DFT results

## monoclinic Na2Ni2FeO6 in C2/m
r2SCAN+U results
magnetic moment: 0.0 μB per atom

## Bi3GaO6 in P21/c
DFT-r2SCAN results
distance to the next valence band: 0.00 eV

## orthorhombic La3Zn3Ga2 in Cmcm
DFT-r2SCAN results
mean Bader basin volume (La): 25.2 Å³
mean Bader basin volume (Zn): 22.2 Å³
mean Bader basin volume (Ga): 23.7 Å³

## orthorhombic Hf5TaRu6 in Immm
DFT-r2SCAN results
electrons per atom (filled shells, Hf 5d): 2.9
band centre from the Fermi level (filled shells, Hf 5d): -3.41 eV
electrons per atom (filled shells, Ta 5d): 3.7
band centre from the Fermi level (filled shells, Ta 5d): -3.58 eV
electrons per atom (filled shells, Ru 4d): 7.3
band centre from the Fermi level (filled shells, Ru 4d): -3.28 eV

## cubic ScRuPtAl in F-43m
DFT-r2SCAN results
colour CIELAB (L*): 72
colour CIELAB (a*): 8
colour CIELAB (b*): 5
colour CIELAB (C*): 10

## tetragonal La2YIn in P4/mmm
DFT-r2SCAN results
elastic constant (C11): 74.4 GPa
elastic constant (C12): 16.3 GPa
elastic constant (C13): 30.7 GPa
elastic constant (C33): 79.1 GPa
elastic constant (C44): 36.5 GPa
elastic constant (C66): 26.0 GPa

## YPdGe2 in Immm
DFT-r2SCAN results
mean Bader charge (Y): 1.72 e
mean Bader charge (Pd): -0.94 e
mean Bader charge (Ge): -0.39 e

## monoclinic KTe2O6 in C2/m
DFT-r2SCAN results
distance to the next valence band: 0.01 eV

## tetragonal SrNiIrB2 in I-4m2
DFT-r2SCAN results
plasma frequency: 3.78 eV
rms Fermi velocity: 4.92 ×10⁵ m/s
resistivity times mean free path: 17.9 ×10⁻¹⁶ Ω m²
lowest plasma frequency: 3.47 eV
highest plasma frequency: 4.33 eV
resistivity times mean free path along best axis: 13.1 ×10⁻¹⁶ Ω m²

## monoclinic Ca2LaIrO6 in P21/c
DFT-r2SCAN results
field gradient Vzz (Ca): -3.41 ×10²¹ V/m²
field gradient's asymmetry (Ca): 0.72
quadrupole coupling size (Ca): 3.36 MHz
highest NQR line (Ca): 0.681 MHz
field gradient Vzz (La): -16.0 ×10²¹ V/m²
field gradient's asymmetry (La): 0.53

## orthorhombic CdZnNi2F8 in Cmmm
r2SCAN+U results
distance to the next valence band of its spin: 0.09 eV

## monoclinic Sr4Sn2Bi5 in P2/m
r2SCAN+rVV10 results
permittivity at 633 nm (ε1): -6.6
permittivity at 633 nm (ε2): 13

## trigonal TlDyCdCl6 in P-31c
r2SCAN+rVV10 shifted to the HSE06 gap results
refractive index at long wavelengths: 1.81
electronic permittivity: 3.26
refractive index at 589 nm: 1.84
birefringence at long wavelengths: 0.007
birefringence at 589 nm: 0.007
Abbe number: 30

## monoclinic calcium tartrate in C2/c
r2SCAN+rVV10 results
electron mass (along b): 4.5 m_e
electron mass (at 6° from the normal to the bc plane): 6.3 m_e
electron mass (at 6° from c): 34 m_e

## monoclinic Ni2CrTe3 in P21/m
r2SCAN+rVV10 results
shear modulus: 20.0 GPa
Young's modulus: 50.2 GPa
Poisson ratio: 0.25
density: 6.93 g/cm³
hydrostatic bulk modulus: 31.2 GPa
universal anisotropy index: 1.7

## Rb2ZnP2Se6 in P-1
r2SCAN+rVV10 results
formation energy: -0.8 eV per atom